Calculated properties

HfZnAl2 (space group P4/mmm)
functional: r²SCAN
ab-plane ρ × λ: 14.84 10⁻¹⁶ Ω m²
ρλ along the c-axis: 13.41 10⁻¹⁶ Ω m²

Cs3AuF6 (space group P-1), 4 GPa
functional: HSE12
computed energy band gap: 4.05 eV

HfCo3 (space group Pm-3m), lattice parameters set to HfIr3 values
functional: r²SCAN
net magnetization: 0.76 μ_B/atom
lab value: unstrained HfCo3 (C15, Fd-3m): saturation moment per atom = 0.09 μB

MnNiIrPt (space group Pmmm), lattice parameters set to VNiIrPt values
functional: HISS
computed energy band gap: 0.00 eV

V2CAl (space group R-3m)
functional: HSE
min. optical phonon freq. at Γ (imag. as negative): 179.5 cm-1

In3GaTe2S2 (space group Cm)
functional: PET-OMat-S+D3(BJ) (machine-learned potential)
volume: 30.1 Å^3/atom

La2Se2Po (space group C2/m)
functional: GGA-PBEsol
direction-averaged optical dielectric constant: 8.998
mean long-wavelength refractive index: 3.000

Zn2Cd3SSe4 (space group Imm2)
functional: r²SCAN
computed energy band gap: 1.35 eV

In2Ga2STe3 (space group P3m1), ε_biax = +1.5% in the (0001) plane
functional: r2SCAN+D3(BJ)
min. optical phonon freq. at Γ (imag. as negative): 17.32 cm-1

ScPtPdIn (space group F-43m), -2.4% biaxial strain in the (111) plane
functional: r2SCAN+SOC
computed energy band gap: 0.00 eV

AgMg2BO4 (space group I-42m)
functional: PET-OMat-S (machine-learned potential)
bulk modulus K: 132 GPa

CdHg4S3Te2 (space group R3m)
functional: LDA
min. optical phonon freq. at Γ (imag. as negative): 16.57 cm-1